Simulation summary

[phonons alone in r2SCAN, at 300 K] Ti2InC [P63/mmc]: r2SCAN electron mean free path at 300 K = 18.3 nm
[phonons alone in r2SCAN, at 300 K] TaNb4C4 [I4/m]: r2SCAN electron mean free path at 300 K = 4.9 nm